crystal  case  functional  remark  Φ_(surface+adsorbate) [eV]
clean Cu(100) surface  intact adsorbed Ru(EtCp)2, surface coverage 0.99 nm⁻²  r²SCAN on r²SCAN+rVV10 geometries  partly dissociated, with a bond stretched by over 18%  3.25
H_fcc/Ru(0001) at θ_H = 1  intact adsorbed CF3, surface coverage 0.99 nm⁻²  r²SCAN on r²SCAN+rVV10 geometries  at best metastable, as a reacted form is lower  5.54